Computed values

Si dangling bond (backed by two Si and one O) with added F near the interface of La-doped HfO2/SiO2 on Si(001), 0.5 Å beneath the top (001) surface of Si in contact with SiO2, interface 1 / HSE06 (remark: one site in one model; the site was built around H, so may be tight; a lower structure may be missing; not checked against measurements) / binding energy (positive if bound) relative to a free F atom (charge 0 before and after): 6.17 eV / binding energy (positive if bound) relative to a free F atom (Fermi level at the VBM of Si): 5.95 eV / binding energy (positive if bound) relative to a free F atom (Fermi level at mid-gap of Si): 6.17 eV / binding energy (positive if bound) relative to a free F atom (Fermi level at the CBM of Si): 6.16 eV
SiO2 on a Si(001) substrate (model #3), Si dangling bond (backed by three Si, a model of the Pb1 centre) with added F near the interface, distance from interface 1 into the Si: 1.1 Å / HISS (remark: one site in one model; the site was built around H, so may be tight; a lower structure may be missing; not checked against measurements) / binding energy (positive if bound) relative to a free F atom (charge 0 before and after): 5.45 eV / binding energy (positive if bound) relative to a free F atom (Fermi level at the VBM of Si): 5.23 eV / binding energy (positive if bound) relative to a free F atom (Fermi level at mid-gap of Si): 5.45 eV / binding energy (positive if bound) relative to a free F atom (Fermi level at the CBM of Si): 5.45 eV
trivalent silicon center (three Si-Si back bonds) plus added fluorine near the (001) Si/Si2N2O boundary, distance from interface 2 into the Si: 1.0 Å / r2SCAN (remark: one site in one model; the site was built around H, so may be tight; a lower structure may be missing; not checked against measurements) / binding energy (positive if bound) relative to a free F atom (charge 0 before and after): 5.51 eV / binding energy (positive if bound) relative to a free F atom (Fermi level at the VBM of Si): 5.51 eV / binding energy (positive if bound) relative to a free F atom (Fermi level at mid-gap of Si): 5.51 eV / binding energy (positive if bound) relative to a free F atom (Fermi level at the CBM of Si): 5.42 eV
complex of one oxygen vacancy and one added fluorine atom near the boundary between an amorphous Al2O3 film and bixbyite-phase In2O3(001), at a depth of 4.7 Å from interface 1 in bixbyite In2O3 / HSE06 (remark: one site in one model; not checked against measurements) / binding energy (positive if bound) relative to a free F atom (charge +1 before and after): 5.72 eV / binding energy (positive if bound) relative to a free F atom (Fermi level at the VBM of bixbyite In2O3): 3.12 eV / binding energy (positive if bound) relative to a free F atom (Fermi level at mid-gap of bixbyite In2O3): 4.42 eV / binding energy (positive if bound) relative to a free F atom (Fermi level at the CBM of bixbyite In2O3): 5.72 eV
As dangling bond (backed by one Al, one Ga and one In) with added F near the interface of Al2O3 on As-terminated In0.5Ga0.5As(001), within In0.5Ga0.5As at 0.8 Å from interface 2, formed by Al2O3 and the lower In0.5Ga0.5As(001) surface terminated by arsenic / HISS (remark: one site in one model; the site was built around H, so may be tight; a lower structure may be missing; the passivant doesn't stay bonded at the defect; the defect moves or rebonds away from this site; not checked against measurements) / binding energy (positive if bound) relative to a free F atom (charge -1 before and after): 4.61 eV / binding energy (positive if bound) relative to a free F atom (Fermi level at the CBM of In0.5Ga0.5As): 4.88 eV
N replacing O, with added F, close to the interface of the a-SiO2/a-InGaZnO4 heterostructure, model no. 2, distance from interface 1 into the amorphous InGaZnO4: 6.4 Å / r2SCAN (remark: one site in one model; includes a wider rearrangement of the stack; an unsure charge correction; a nearby site is lower; a lower state of another sort isn't counted; not checked against measurements) / binding energy (positive if bound) relative to a free F atom (charge +4 before and after): 2.78 eV / binding energy (positive if bound) relative to a free F atom (Fermi level at the VBM of amorphous InGaZnO4): 2.78 eV
near-interface Si dangling bond (three Si–C back bonds) in SiO2/4H-SiC(1-100) after F addition, interface 1, depth 0.3 Å on the 4H-SiC side / HISS (remark: one site in one model; the site was built around H, so may be tight; a lower structure may be missing; not checked against measurements) / binding energy (positive if bound) relative to a free F atom (charge 0 before and after): 6.50 eV / binding energy (positive if bound) relative to a free F atom (Fermi level at the VBM of 4H-SiC): 4.64 eV / binding energy (positive if bound) relative to a free F atom (Fermi level at mid-gap of 4H-SiC): 6.48 eV / binding energy (positive if bound) relative to a free F atom (Fermi level at the CBM of 4H-SiC): 6.27 eV
O vacancy with added F near the amorphous HfO2/amorphous InGaZnO4 interface, distance from interface 1 into the amorphous InGaZnO4: 1.0 Å / HSE06 (remark: one site in one model; includes a wider rearrangement of the stack; not checked against measurements) / binding energy (positive if bound) relative to a free F atom (charge +1 before and after): 6.20 eV
N replacing O, plus added F, near the interface of an amorphous Al2O3 layer on amorphous InGaZnO4, distance from interface 1 into the amorphous InGaZnO4: 2.5 Å / HISS (remark: one site in one model; not checked against measurements) / binding energy (positive if bound) relative to a free F atom (charge 0 before and after): 3.15 eV
a Si dangling bond (backed by three C) with added F near the interface of Al2O3 on 4H-SiC(0001), 0.9 Å into the 4H-SiC from interface 1, the Si face, (0001), of 4H-SiC against Al2O3 / HSE06 (remark: one site in one model; the site was built around H, so may be tight; a lower structure may be missing; not checked against measurements) / binding energy (positive if bound) relative to a free F atom (charge 0 before and after): 6.54 eV / binding energy (positive if bound) relative to a free F atom (Fermi level at the VBM of 4H-SiC): 4.89 eV / binding energy (positive if bound) relative to a free F atom (Fermi level at mid-gap of 4H-SiC): 6.46 eV / binding energy (positive if bound) relative to a free F atom (Fermi level at the CBM of 4H-SiC): 5.95 eV
O vacancy with added F near the amorphous HfO2/amorphous In2O3 interface, distance from interface 1 into the amorphous HfO2: 5.4 Å / r2SCAN (remark: one site in one model; a nearby site is lower; a lower state of another sort isn't counted; a lower structure may be missing; not checked against measurements) / binding energy (positive if bound) relative to a free F atom (Fermi level at the VBM of amorphous In2O3): 4.44 eV / binding energy (positive if bound) relative to a free F atom (Fermi level at mid-gap of amorphous In2O3): 5.01 eV / binding energy (positive if bound) relative to a free F atom (Fermi level at the CBM of amorphous In2O3): 5.57 eV